First-principles data

compound  symmetry  system  method  remark  result
w-AlN  -  C_N defect  DFT-HSE06  C_N(+5) may not be converged  M_tot (q = +5) 0 μ_B
monoclinic HfO2  P21/c  Lu on Hf's site next to Mg on Hf's site  DFT-HSE06  the host may rearrange around Lu_Hf–Mg_Hf(0)  M_tot (q = 0) 1 μ_B